DFT results

product complex of the gas-phase ligand exchange Ir(acac)(cod) + Si2H6 → IrH(cod) + CH3C(O)CHC(CH3)OSiH2SiH3, singlet; acac: acetylacetonate, cod: 1,5-cyclooctadiene by PBE0-D3(BJ)//ωB97X-D3(BJ) (remark: not checked against measurements) -> enthalpy at 298 K relative to the separated reactants -94.6 kJ/mol
NO/β-Si$_3$N$_4$(0001) with 6.0 F nm⁻² and 6.0 NH nm⁻², molecularly adsorbed at 0.67 per nm² by r²SCAN+rVV10 -> shortest hydrogen bond (N-H···N, from the surface's H to the acceptor) 2.30 Å, largest change in N-O bond length on adsorption -0.002 Å
an O vacancy in amorphous InGaZnO4 of low density (5.53 g/cm³), 168-atom sample no. 4 by HSE (remark: a learned potential made the glass; not checked against measurements; the RPA puts such levels lower in energy; corrected for the glass's own relaxation) -> transition level below conduction band (+2/0, between each charge's most stable site) 0.21 eV
bare Mo(110), reaction Ru(tmm)(CO)3 → C7H5O3Ru* + H* (by C-H scission; Ru(tmm)(CO)3 = tricarbonyl(trimethylenemethane)ruthenium) at a full inhibitor layer of ethanol (bound by EtOH → C2H5O* + ½ H2; 5.9 per nm²), 1.54 nm² cell, gas at 10 Pa by transition-state theory on optB88-vdW//r²SCAN+rVV10 (remark: not checked against measurements; an unconfirmed saddle; assumes that the H is carried off; the inhibitors move aside, over an unknown barrier; with estimated vibrations) -> log10 of the net rate per site in s⁻¹, ignoring competing reactions (150 °C) -5.5, log10 of the net rate per site in s⁻¹, ignoring competing reactions (250 °C) -5.1, log10 of the net rate per site in s⁻¹, ignoring competing reactions (350 °C) -4.7
dehydrated amorphous SiO$_2$ surface exposing strained silicon atoms and bearing 1.4 free OH groups per square nanometer, surface O atom (bonded to Si, and to Ta of the adsorbate; 0.5 Å below the adsorbate-free surface's top heavy atom) beside reacted Ta(NMe2)5 (split into C8H24N4Ta (on O) and C2H6N (on Si)), surface concentration Γ = 0.69 nm⁻² by r²SCAN on r²SCAN+rVV10 geometries (remark: one small patch, and a learned potential made the glass; the surface is metastable, as it has a lower form; other products may be lower) -> Bader charge of O (ground state) -1.47 e, Bader charge of O (with the core hole, counting its charge) -0.85 e
clean (100) surface of TiN, O atom (bonded to O, and to Ti of the surface; one of 2 alike) of intact adsorbed O2, surface concentration Γ = 0.86 nm⁻² by r²SCAN+rVV10 -> bond length O-O 1.41 Å, bond length O-Ti (to the surface) 1.91 Å, height above the adsorbate-free surface's top heavy atom 1.9 Å
hydrogen-passivated Si(100)-2×1 surface with one hydrogen atom on each dimer atom, etch step (*Si)2(*SiH)SnF + HF(g) → (*Si)2SnF2 + *SiH2 (HF breaking the Sn-Si dimer bond; Sn in place of the reacting Si atom), simulation box with 1.18 nm² in-plane area by RPBE//r²SCAN+rVV10 (remark: not checked against measurements) -> adsorption energy before reaction (negative if bound) -0.25 eV, reaction energy (from the separated reactants to the product) -0.07 eV
an O vacancy in a stack of amorphous Al2O3 between Mo(110) electrodes with 6.2 more O per nm², 1.2 Å from the electrode's outer plane at interface 1, at a site bonded to 1 Al + 3 Mo, 8.9×10¹³ per cm² by LAK (remark: one site in one model) -> number of Bader electrons that the electrode gains from the defect 1.07
gas-phase reaction V(NEtMe)4 + NH3 → V(NH2)(NEtMe)3 + HNEtMe by r²SCAN-D4//PBE0-D3(BJ) (remark: not checked against measurements) -> reaction enthalpy at 298 K 17.1 kJ/mol
amorphous Ta$_2$O$_5$ with 4.7 OH/nm², reaction [C2H3O2]* + MoCl5 → Cl* + [C2H3O2]MoCl4* at a full inhibitor layer of acetic acid (bound by AcOH + OH* → C2H3O2* + H2O; 3.9 per nm²), surface cell area 1.27 nm², p = 10 Pa by transition-state theory on r²SCAN+rVV10 (remark: not checked against measurements; from a constrained structure, not a true saddle; one patch of a glass that a learned potential made; the slab has a lower form; with estimated vibrations) -> Arrhenius activation energy of the reaction from the adsorbed state (400 °C) 0.59 eV, log10 of the prefactor of the reaction from the adsorbed state in s⁻¹ (400 °C) 13.2, log10 of the rate constant of the reaction from the adsorbed state in s⁻¹ (400 °C) 8.8, log10 of the forward rate per site in s⁻¹, ignoring the reverse reaction (400 °C) 4.1
w-AlN(0001) capacitor (Mo(110) electrodes, shorted, V = 0), 8 cation planes thick, bcc Mo strained to fit the film, abrupt single-domain model, polarized from bottom to top, with one N moved from the film's outermost layer into the electrode at the top interface, one per 42 Å², neutral cell, planes counted from the interface that the polarization points away from by r²SCAN+rVV10 (remark: not checked against measurements) -> mean cation Bader charge in cation plane 7 2.37 e, mean cation Bader charge in cation plane 8 1.86 e
isolated neutral Nb–Ir diatomic system, lowest-energy state found, classical scattering from the repulsive branch, Ir incident on Nb at rest, as a function of laboratory energy by scalar-relativistic r²SCAN (remark: not checked against measurements) -> nuclear stopping cross section (at 307 eV) 645 eV Å², nuclear stopping cross section (at 921 eV) 1320 eV Å², nuclear stopping cross section (at 3069 eV) 2640 eV Å², nuclear stopping cross section (at 9207 eV) 4420 eV Å²
inverse spinel Zn$_2$SnO$_4$ [P4$_1$22, #91], $\mathrm{Sr_{Sn}}$ by r²SCAN with HSE06 band edges + a polaron self-interaction correction (remark: the host's gap may be too narrow; the carriers probably lie mostly on the host's atoms) -> transition level above valence band (-1/-2) 1.58 eV, transition level below conduction band (-1/-2) 1.69 eV
wurtzite GaN with Zn on 8.33% of the cation sites and Ti on 8.33% of the cation sites, stress-free, one quasi-random Ga40Zn4Ti4N48 cell by r²SCAN+rVV10 -> density 5.919 g/cm³, effective polar phonon frequency (perpendicular to c) 542 cm-1, effective polar phonon frequency (along c) 504 cm-1
monoclinic HfO$_2$($\bar{1}$11) hydroxylated to 2.3 bridged and 2.3 terminal OH groups/nm², Cl atom (bonded to Hf, and to Hf of the surface; accepting an H bond from O; one of 2 alike) of intact adsorbed HfCl4, surface concentration Γ = 0.76 nm⁻² by HSE06 ΔSCF on r²SCAN+rVV10 geometries (remark: not checked against measurements; partly dissociated, with a bond stretched by over 18%; at best metastable, as a reacted form is lower; a bond of the surface opens) -> core-level Cl 2p3/2 binding-energy shift (relative to Cl bonded to Hf in gaseous HfCl4) -2.39 eV
bare Mo(110) against SiOCH (modelled by methylated amorphous SiO$_2$ with 2.8 Si-CH$_3$ and 1.4 OH per nm²), initial uptake of bis(ethylcyclopentadienyl)ruthenium after the inhibitor butylphosphonic acid (100 Pa; a layer with a one-molecule gap in each cell wherever it stays, which leaves SiOCH with none), 10 Pa precursor partial pressure by transition-state theory on optB88-vdW//r²SCAN+rVV10 (no better than guessing on published processes) (remark: r2SCAN+rVV10 missed its lab check on sticking probabilities; first steps on ideal surfaces, not a film's selectivity; one patch of a glass that a learned potential made; the slab may have a lower form; this approach missed its lab check on selectivity; uptake on Mo(110) may be too low; uptake on SiOCH may be too high) -> log10 of the uptake rate on Mo(110) over that on SiOCH (250 °C) -24.0
F-terminated wurtzite ZnO(10$\bar{1}$0) with 11.9 F/nm², etch step *ZnF2 + HF(g) → *ZnF2-F + H (on 1 O) (HF splitting its H-F bond), periodic surface cell, 1.34 nm² in area by r²SCAN+rVV10 (remark: not checked against measurements; an adsorbed atom ends beneath the surface; other bonds change too; the surface is metastable, as it has a lower form) -> energy of the same dissociation (from the separated reactants to its lowest product found, which may be bonded otherwise than in the equation) -1.18 eV
an extra Zn atom in fluorosilicate glass (SiOF) with 7% F, charge 0, mean over cells by r²SCAN+rVV10 on r²SCAN geometries (remark: not checked against measurements; the glass is a bond-switching model) -> barrier to migrate 10 Å from its lowest site 1.05 eV
reaction Hhfac* → hfac* + H* on Ru(0001), Hhfac: hexafluoroacetylacetone (enol), hfac: hexafluoroacetylacetonate by harmonic transition-state theory on rev-vdW-DF2 (remark: this method missed its lab check on barriers) -> log10 of the forward rate constant in s⁻¹ (200 °C) 7.0, log10 of the forward rate constant in s⁻¹ (300 °C) 8.1, log10 of the forward rate constant in s⁻¹ (400 °C) 8.8, log10 of the backward rate constant in s⁻¹ (300 °C, per site at unit coverages) 2.8, log10 of the reaction probability per collision from the gas (300 °C) 0.0
zinc-blende BP [F-43m], Na on B's site by DD-RSH-CAM (remark: not converged with the cell's size) -> transition level above valence band (+1/0) 0.58 eV, transition level below conduction band (+1/0) 1.37 eV, transition level above valence band (0/-1) 1.38 eV, transition level below conduction band (0/-1) 0.57 eV
4H-SiC [P63mc], interstitial Ti, net spin 3 μB at charge +1 and 2 μB at charge 0 by HSE (remark: the spin is unsure; such barriers missed their lab check, and real ones can be far lower) -> Marcus capture barrier (electron capture at charge +1) 0.00 eV
the gas-phase dissociative electron attachment e⁻ + CrO2H2 → CrO2H⁻ + H by B2GP-PLYP-D3(BJ)//ωB97X-D3(BJ) (remark: not checked against measurements; the double hybrid and the other functionals disagree) -> thermochemical threshold energy at 0 K 0.32 eV
CH$_3$CH$_2$CH$_2$ adsorbed on NiAl(110) exposing both Al and Ni atoms by r²SCAN+rVV10//rev-vdW-DF2 (remark: the same calculation in rev-vdW-DF2 missed its lab check) -> formation energy (against CH4(g) and H2(g)) 2.20 eV
monoclinic HfZrO$_4$ [Pc, #7], $\mathrm{Si_{Hf}}$, polar orthorhombic phase, Hf and Zr in alternate (001) planes, charge 0, C1 symmetry, local vibrational mode: the highest of 3 by r²SCAN (remark: its lab check passed, but had no case like this; the structure may be metastable in r2SCAN) -> harmonic wavenumber 981 cm-1, harmonic wavenumber (³⁰Si in place of ²⁸Si at the defect's Si) 966 cm-1, harmonic wavenumber (¹⁸O in place of ¹⁶O at an O 1.62 Å from the defect's Si) 963 cm-1